1. Ca2SiO3(OH)2 (Pbca), (001) surface, ending in Ca over O: r2SCAN meta-GGA occupied surface-state level above the bulk VBM 0.46 eV, E_CBM − ESS (lowest unoccupied surface state) 0.66 eV, mean of the two principal surface stresses (tension positive) 1.6 N/m
2. Ba2SiS4 (0 1 0) (Pnma, #62), top layer a half layer of S, then Ba2SiS2: r2SCAN+rVV10 occupied surface-state level above the bulk VBM 0.22 eV, mean of the two principal surface stresses (tension positive) 0.0 N/m
3. MgIrF6 (01-12) (R-3, #148), top layer a half layer of F, then 2 F and MgIr: r2SCAN meta-GGA occupied surface-state level above the bulk VBM 0.12 eV, mean of the two principal surface stresses (tension positive) 0.2 N/m
4. orthorhombic CrVO4 (0 1 0), top layer a half layer of Cr, then 2 O: r2SCAN+U occupied surface-state level above the bulk VBM 0.59 eV, E_CBM − ESS (lowest unoccupied surface state) 0.32 eV, mean of the two principal surface stresses (tension positive) -0.6 N/m
5. Mn(SeO3)2 (0 0 1) (P2_1/c, #14), top layer a half layer of Mn, then O: r2SCAN+U occupied surface-state level above the bulk VBM 0.49 eV, E_CBM − ESS (lowest unoccupied surface state) 1.00 eV, mean of the two principal surface stresses (tension positive) 0.1 N/m
6. BaBi2O6 (10-11) (P-31m, #162), top layer O, then O and Bi: r2SCAN meta-GGA occupied surface-state level above the bulk VBM 0.50 eV, mean of the two principal surface stresses (tension positive) 0.7 N/m
7. PaCl5 (C2/c), (001) surface, ending in Cl over Cl and PaCl: r2SCAN+rVV10 occupied surface-state level above the bulk VBM 0.17 eV, mean of the two principal surface stresses (tension positive) 0.0 N/m
8. Mg2Nb2O7 (0 2 1) (C2/m, #12), top layer O, then O: r2SCAN meta-GGA occupied surface-state level above the bulk VBM 0.54 eV, mean of the two principal surface stresses (tension positive) -0.4 N/m
9. NaBr·2H2O (0 0 1) (P2_1/c, #14), top layer H, then H, O, H (out of BrHO), H, BrO (out of BrHO) and Na: r2SCAN+rVV10 occupied surface-state level above the bulk VBM 0.88 eV, mean of the two principal surface stresses (tension positive) 0.3 N/m
10. ZnO (21-30) (P6_3mc, #186), top layer ZnO (out of Zn3O3), then Zn2O2 (out of Zn3O3) and Zn2O2: r2SCAN meta-GGA occupied surface-state level above the bulk VBM 0.64 eV, mean of the two principal surface stresses (tension positive) -0.6 N/m
11. MgGaF5 (0 0 1) (C222_1, #20), top layer a half layer of F, then F: r2SCAN meta-GGA occupied surface-state level above the bulk VBM 1.53 eV, mean of the two principal surface stresses (tension positive) -0.8 N/m
12. ordered Hg0.5Cd0.5O (1 0 0) (C2/m, #12), top layer O, then HgCd: r2SCAN meta-GGA occupied surface-state level above the bulk VBM 0.38 eV, mean of the two principal surface stresses (tension positive) -0.2 N/m
13. In2Se5 (1 0 0) (I4/m, #87), top layer 2 Se, then In2Se: r2SCAN+rVV10 occupied surface-state level above the bulk VBM 0.13 eV, mean of the two principal surface stresses (tension positive) 0.1 N/m
14. SrRuO4 (1 0 1) (I4_1/a, #88), top layer Sr, then O: r2SCAN meta-GGA occupied surface-state level above the bulk VBM 0.13 eV, mean of the two principal surface stresses (tension positive) 0.2 N/m
15. Cs2WS4 (1 0 1) (Pnma, #62), top layer 2 S, then Cs: r2SCAN+rVV10 occupied surface-state level above the bulk VBM 0.49 eV, mean of the two principal surface stresses (tension positive) 0.0 N/m
16. Ba2TaO5 (1 0 0) (Pnma, #62), top layer BaO2, then O, Ta and Ba: r2SCAN meta-GGA occupied surface-state level above the bulk VBM 0.32 eV, mean of the two principal surface stresses (tension positive) 0.4 N/m